Computed values

With PET-MAD-S 1.6+D3(BJ) (machine-learned potential), we obtain for an isolated sheet of In2SeS (R3m) (1-layer) an energy of cleavage of 0.3 J m⁻².